{"formula": "KBe2BO3F2", "sg": "R32", "case": "V_K×, calculated in a cell of 36 atoms", "xc": "r²SCAN+D3(BJ)", "net μ_spin per cell [μ_B]": 1, "maximum atom-resolved spin moment [μ_B]": 0.123}